Simulation summary

According to PBEsol ΔSCF on r²SCAN+rVV10 geometries, an I atom (in I3Ti; bonded to Ti, and to Zr of the surface) of reacted TiI4 (split into I3Ti (on O and Zr) and I (on Zr)) on clean m-ZrO2(-111) (coverage 0.75 per nm²) (remark: not checked against measurements; other products may be lower) has a core-level I 3d5/2 binding-energy shift (relative to I bonded to Ti in gaseous titanium tetraiodide) of -1.57 eV.

At the PBEsol ΔSCF on r²SCAN+rVV10 geometries level, an I atom (in I3Ti; bonded to Ti; one of 3 alike) of reacted TiI4 (split into ClI3Ti (with Cl from the slab, with no bond to the surface) and I (on Si)) on Si(100)-(2×1):Cl with Cl–Si–Si–Cl dimers (coverage 0.85 per nm²) (remark: not checked against measurements; other products may be lower; less sure, as electrons probably drifted into a level that the hole pulls down) shows a core-level I 3d5/2 binding-energy shift (relative to I bonded to Ti in gaseous titanium tetraiodide) of -0.75 eV.